Calculated properties

r²SCAN gives CdSnTe2 (space group R-3m) a shear modulus G of 20 GPa and an E of 52 GPa.
r²SCAN predicts that Ni5B3 (space group I4/mcm) has a shear modulus G of 98 GPa and an E of 262 GPa.
r²SCAN predicts that Cu11O3 (space group Cmme) has a shear modulus G of 12 GPa and an E of 35 GPa.
r²SCAN predicts that CaCO3 (calcium carbonate) (space group R3m) has a shear modulus G of 36 GPa and an E of 91 GPa. Experiment gives CaCO3 (R-3c) a Young's modulus of 88.3 GPa (polycrystal, pressed powder compact, 8 um particles, extrapolated to zero porosity, beam bending). Experiment gives CaCO3 (calcite, R-3c) a shear modulus of 32 GPa.
r²SCAN+rVV10 gives Na2Sr4Be5Si5 (space group R3m) a shear modulus G of 37 GPa and an E of 86 GPa.
r²SCAN predicts that Fe13Ga3 (space group Amm2) has a shear modulus G of 64 GPa and an E of 168 GPa.
r²SCAN predicts that Ta3Si (space group I-4) has a shear modulus G of 92 GPa and an E of 242 GPa.
PBEsol gives Ba4Ge3O10 (space group C2/c) a shear modulus G of 24 GPa and an E of 64 GPa.
r²SCAN predicts that Re2Al (space group I4/mmm) has a shear modulus G of 154 GPa and an E of 390 GPa.
r²SCAN gives Ta2Ga3As (space group Amm2) a shear modulus G of 98 GPa and an E of 242 GPa.
r²SCAN predicts that MoO3 (molybdenum trioxide) (space group R-3) has a shear modulus G of 9 GPa and an E of 26 GPa.
r²SCAN gives RuO2 (space group Pbcn) a shear modulus G of 99 GPa and an E of 262 GPa.
r²SCAN predicts that La3Pd3O11 (space group Pn-3) has a shear modulus G of 63 GPa and an E of 167 GPa.
r²SCAN predicts that Ni5Ta11O32 (space group Cmmm) has a shear modulus G of 95 GPa and an E of 247 GPa.
r²SCAN predicts that PtCuAl4 (space group P4/mmm) has a shear modulus G of 53 GPa and an E of 138 GPa.
r²SCAN gives LiBaAs (space group P-6m2) a shear modulus G of 25 GPa and an E of 61 GPa.
r²SCAN predicts that MoRe2B (space group Cmcm) has a shear modulus G of 186 GPa and an E of 476 GPa.
r²SCAN predicts that half-Heusler ZrIrAs has a shear modulus G of 68 GPa and an E of 179 GPa.
r²SCAN gives L12 NbCo3 (space group Pm-3m) a shear modulus G of 82 GPa and an E of 220 GPa.
r²SCAN predicts that CsTi3W4Si14N28 (space group P-6) has a shear modulus G of 43 GPa and an E of 108 GPa.
r²SCAN predicts that La2ThScNi4 (space group P2_1/m) has a shear modulus G of 18 GPa and an E of 49 GPa.
r²SCAN gives PrMo6Se8 (space group R-3) a shear modulus G of 38 GPa and an E of 98 GPa.
r²SCAN predicts that Ba4TcO6 (space group I4/mmm) has a shear modulus G of 50 GPa and an E of 129 GPa.
r²SCAN predicts that LaCuSb2 (space group P4/nmm) has a shear modulus G of 28 GPa and an E of 74 GPa.